Task: estimate the ωB97X-D3(BJ) result for gaseous SiEt2⁺ (doublet, cation of: diethylsilicon).
Answer: Hirshfeld charge q(Si) 0.58 e, least positive Hirshfeld charge on one ethyl ligand 0.16 e, most positive Hirshfeld charge on one ethyl ligand 0.26 e, Hirshfeld spin population on the Si atom 0.71, lowest Hirshfeld spin population on one ethyl ligand 0.14 and highest Hirshfeld spin population on one ethyl ligand 0.15

Task: estimate the LDA on r2SCAN geometries result for the I2 stacking fault on (0001) in hexagonal ZnS (P63mc).
Answer: fault energy per unit area -18.0 mJ/m²

Task: estimate the r2SCAN+rVV10//rev-vdW-DF2 result for cyclo[CH(SiI2)CHCHCHCH] adsorbed on Si-terminated PtSi(011) (axes b < a < c) (remark: the same calculation in rev-vdW-DF2 missed its lab check).
Answer: formation energy (gas-phase reference states: HI, SiH4, CH4, H2) 2.21 eV

Q: What does r2SCAN+rVV10 give for the reaction As-As + H2O → As-OH + H-As of one molecule with one As-As bond in amorphous As2Se3 (at one 2.57 Å bond picked as typical, with the attacked As bonded to 2 Se and 1 As, and the leaving As to 2 Se and 1 As at angles of 96° and 97° to the bond) (remark: barely checked against measurements; a learned potential made the glass; probably about 0.2 eV too low, to judge by coupled cluster on molecules; the highest of 2 saddles; a higher saddle may lie on the way)?
A: The E_TS (vs. free gas + empty glass) is 1.96 eV and the barrier height from the molecule's lowest-energy configuration adjacent to the bond is 2.21 eV.

Q: What does CCSD(T)//PBE0-D3(BJ) give for the gas-phase reaction SiMe3(CF3) → SiMe2(CF3) + Me?
A: The BDE at 298 K is 391.0 kJ mol⁻¹.

Task: estimate the DFT (PBEsol) result for wurtzite-type GaN substituted with beryllium on 18.8% of the cation sites and compensating nitrogen vacancies on 6.25% of the nitrogen sites (no applied stress, one SQS realization with cell contents Ga39Be9N45, uniformly poled (one domain)) (remark: the same calculation in r2SCAN+rVV10 missed its lab check).
Answer: d33 3.1 pm/V, d31 -1.8 pm/V, d15 -3.3 pm/V and clamped-film piezoelectric coefficient d33,f along c 2.20 pm/V

Q: What does r2SCAN+rVV10 give for Mo self-diffusion along the metastable form of the coincidence interface of Mo(110) with two sheets of graphene (supercell with 16:22 surface unit cells, rotation angle 6.2°, in-plane strains in graphene of -0.1% and -2.6%) (remark: the same calculation in r2SCAN missed its lab check; an idealized interface; the saddle lies below the minimum in this method, so it's no true barrier; the clean interface may be only metastable)?
A: The minimum activation energy over directions, referenced to bulk diffusion is -2.25 eV.

Task: estimate the RPBE//rev-vdW-DF2 result for the surface reaction CH3Br_ads → CH3_ads + Br_ads on Al3Sc(111), Al/Sc termination.
Answer: activation energy (E_a) relative to the adsorbed reactant state 0.45 eV and apparent activation energy relative to the gas-phase reactant 0.31 eV

Q: What does scalar-relativistic LDA give for an isolated system of one neutral chlorine atom and one neutral iodine atom (lowest-energy electronic solution found, vs. two non-interacting atoms) (remark: not checked against measurements)?
A: The pair interaction energy at an interatomic distance of 1.2 Å is 72.64 eV, the pair interaction energy at an interatomic distance of 1.3 Å is 47.32 eV, the pair interaction energy at an interatomic distance of 1.4 Å is 29.82 eV, the pair interaction energy at an interatomic distance of 1.5 Å is 17.96 eV, the pair interaction energy at an interatomic distance of 1.6 Å is 10.02 eV and the pair interaction energy at an interatomic distance of 1.8 Å is 1.382 eV.

Task: estimate the HSE06 on r2SCAN geometries result for an O atom (bonded to 4 In; 3.80 Å from the defect) at an O vacancy holding one H (charge -1; as H on metal; the missing O was bonded to 3 In and 1 Zn; nearest metals In at 1.9 Å, In at 2.2 Å, In at 2.2 Å, In at 2.4 Å and Zn at 2.9 Å) in amorphous 4:2:3 indium-gallium-zinc oxide (remark: such values missed their lab check; a learned potential made the glass; it may ionize in a larger cell; metals trap two of the electrons, and in HSE06 such forms are almost never as stable as charge +1).
Answer: oxygen-17 quadrupolar coupling C_Q 1.83 MHz

Q: What does CCSD(T)//ωB97X-D3(BJ) give for the gas-phase reaction Si(CH3)3(N(CH3)2) + HOSiH2OSiH2OH → Si(CH3)3(OSiH2OSiH2OH) + HN(CH3)2 (second reactant: a molecular model of a pair of neighbouring silanols; surface modeled: silica) (remark: not checked against measurements)?
A: The reaction enthalpy ΔH_r (298 K) is -70.2 kJ mol⁻¹.

Task: estimate the r2SCAN with spin–orbit coupling + Boltzmann transport result for Ti2PbC MAX phase (remark: the same calculation in r2SCAN missed its lab check).
Answer: a-axis electron mean free path at 295 K, ρλ/ρ_ph 6.17 nm, λ_c at 295 K, electron mean free path from (ρλ)_c/ρ_ph,c 5.17 nm, current-weighted electron mean free path along the a axis at 295 K 6.75 nm and current-weighted electron MFP along c at 295 K 5.80 nm

Task: estimate the LAK on r2SCAN geometries result for an O atom (bonded to 4 In; 3.26 Å from the defect) at interstitial H (charge +1; as a hydroxyl; nearest metals In at 2.6 Å, In at 2.6 Å, In at 3.0 Å, Ga at 3.2 Å and In at 3.8 Å) in amorphous 3:1:1 indium-gallium-zinc oxide (remark: such values missed their lab check; a learned potential made the glass).
Answer: oxygen-17 quadrupolar coupling C_Q -1.18 MHz

Q: What does HSE06 (partly with r2SCAN force constants) + T-matrix and Boltzmann transport give for a substitutional Zr impurity at the In site (Zr_In) in InP (q = +1, no scattering by free electrons or holes) (remark: the same calculation in r2SCAN missed its lab check on dopants that give free carriers; the defect's scattering is probably a little low)?
A: The critical defect density n_c for a 10% loss of lattice thermal conductivity (LTC) at 300 K is 5.5e+18 per cm³ and the critical defect density n_c for a 50% loss of lattice thermal conductivity (LTC) at 300 K is 8e+19 per cm³.

Task: estimate the DD-r2SCAN result for Ge on La's site next to a vacancy of O in hexagonal La2O3 (P-3m1) (in its lowest form at each charge) (remark: not checked against measurements).
Answer: V_rel (q = +3, E_F = VBM) 2.7 Å³, relaxation volume in charge state +3 with the Fermi level at the conduction band minimum 4.2 Å³, biaxial strain coefficient of the formation energy ((001) plane, tensile strain positive) in charge state +3, Fermi energy at the valence-band maximum 222 meV/%, lowest slope of formation energy vs. tensile strain among defect orientations, uniaxial stress along [100], charge +3, Fermi level at the valence band maximum -26 meV/% and strain coefficient of the formation energy (tension positive) for uniaxial loading along [100] with free lateral relaxation, most positive over orientations, charge +3, Fermi level at E_V 84 meV/%

Task: estimate the DFT (r2SCAN) result for interstitial Ti in 4H-SiC (P63mc).
Answer: minimum Ti–C interatomic distance in charge state +4 1.98 Å, minimum Ti–C interatomic distance in charge state +3 1.99 Å, minimum Ti–C interatomic distance in charge state +2 2.09 Å, minimum Ti–C interatomic distance in charge state +1 2.12 Å and minimum Ti–C interatomic distance in charge state 0 2.14 Å